LAK on r²SCAN geometries run on a-InGaZnO4 (cooling rate 270 K/ps), O atom (bonded to 1 In, 2 Ga and 1 Zn at 1.88 to 2.28 Å), quenched, defect-free, sample ID 6 (remark: such values missed their lab check; a learned potential made the glass) finished: nuclear quadrupole coupling constant C_Q of ¹⁷O = 3.33 MHz
DFT-r2SCAN run on indium zinc oxide (amorphous, 1 In per 1 Zn), O atom (bonded to 3 In and 1 Zn; 2.79 Å from the defect) at an O vacancy (charge +2; the missing O was bonded to 4 In; nearest metals In at 2.3 Å, In at 2.3 Å, In at 2.3 Å, In at 2.5 Å and In at 3.3 Å) (remark: such values missed their lab check; a learned potential made the glass; the structure isn't a minimum in HSE06; includes a lasting rearrangement of the glass) finished: nuclear quadrupole coupling constant C_Q of ¹⁷O = 2.70 MHz, electric field gradient asymmetry parameter = 0.77